Computed values

InGa3As4 (P-43m) by r2SCAN with spin–orbit coupling (remark: The undoped crystal's own electrons and holes change the coefficient by 10 μV/K or more up to 10¹⁸ per cm³ at 600 K and up to 10¹⁹ at 900 K, and the second set's often at heavier doping and lower temperature too. Those values hang on the gap, and on giving electrons and holes the same relaxation time. r2SCAN usually makes a gap too narrow. HSE06 gives these bands a gap of 0.89 eV) -> carrier concentration n = p in the undoped material at 300 K 6.3e+13 cm^-3, carrier concentration n = p in the undoped material at 600 K 3.5e+16 cm^-3, carrier concentration n = p in the undoped material at 900 K 4.1e+17 cm^-3
IrSbS4 (C2/m, monoclinic) by HSE06 with spin–orbit coupling -> carrier concentration n = p in the undoped material at 900 K 6.1e+15 cm^-3